First-principles data

With PET-OMat-S+D3(BJ) (machine-learned potential), we obtain for CdHgS4Zn2 (Cm, no. 8) (-2.4% biaxial strain parallel to (010)) an elastic strain energy of 7.921 meV/atom and a mean in-plane stress σ∥ (positive = tensile) of -2.234 GPa.
Calculations on Ag2O6SbTa (R-3, no. 148) (strained +3.6% in shear between [1-100] and [0001]) with DFT (PBE) yield an elastic strain energy of 4.220 meV/atom and a shearing stress of 3.047 GPa.
With DFT (r2SCAN), we obtain for BaNb3O9Sr2 (P4/mmm, no. 123) (+1.6% biaxial strain parallel to (110)) (remark: doubtful) an elastic strain energy of 6.081 meV/atom.
Calculations on Ge2PdPt (Pmn21, no. 31) (uniaxially strained by +1% along [100]) with SevenNet-0 (machine-learned potential) yield an elastic strain energy of 0.195 meV/atom and a uniaxial stress (tension positive) of 0.369 GPa.
Calculations on Cd2SSe (P3m1, no. 156) (-1.5% biaxial strain parallel to (11-20)) with DFT (PBE) yield an elastic strain energy of 2.662 meV/atom and a mean in-plane stress σ∥ (positive = tensile) of -1.012 GPa.
Calculations on Cr3Si-type triniobium aluminide (+1% biaxial strain parallel to (110)) with DFT (r2SCAN) (remark: doubtful) yield an elastic strain energy of -1.723 meV/atom.
With Stillinger-Weber (force field), we obtain for Cd4Hg2S5Se (P3m1, no. 156) (+4.5% equibiaxial strain in (11-20), other strain components zero) an elastic strain energy of 44.50 meV/atom and a mean in-plane stress σ∥ (positive = tensile) of 5.771 GPa.
Calculations on cubic perovskite barium titanate (uniaxially strained by -3.6% along [110]) with DFT (r2SCAN) yield an elastic strain energy of 16.59 meV/atom and a uniaxial stress (tension positive) of -11.80 GPa.
With PBE+D3(BJ), we obtain for HfSnTe3S (Pm) (+1.5% shear strain between [010] and [100]) an elastic strain energy of 0.142 meV/atom and a shearing stress of 0.115 GPa.
Calculations on perovskite potassium magnesium fluoride (Pm-3m, no. 221) (+3% equibiaxial strain in (001), other strain components zero) with DFT (PBEsol) yield an elastic strain energy of 10.71 meV/atom and a mean in-plane stress σ∥ (positive = tensile) of 4.471 GPa.
With SevenNet-0+D3(BJ) (machine-learned potential), we obtain for MoSSe (P-6m2, no. 187) (strained +1.8% in shear between [1-100] and [11-20]) an elastic strain energy of 0.731 meV/atom and a shearing stress of 0.699 GPa.
Calculations on InCuGa2O4 (P-6m2) (+1.12% shear strain between [0001] and [11-20]) with DFT (r2SCAN) yield an elastic strain energy of 0.192 meV/atom and a shearing stress of 0.468 GPa.